Task: estimate the optB88-vdW result for WOF3 [Cmcm, No. 63].
Answer: atomic volume 13 Å³ per atom

Task: estimate the rVV10 result for In4BiSb3 [I4mm, No. 107].
Answer: atomic volume 31 Å³ per atom

Task: estimate the DFT (r2SCAN) result for Ti3In [P4/mmm, No. 123].
Answer: atomic volume 18 Å³ per atom

Q: What does MACE-MPA-0 (machine-learned potential) give for B4NPAs2 [Pm, No. 6]?
A: The atomic volume is 12 Å³ per atom.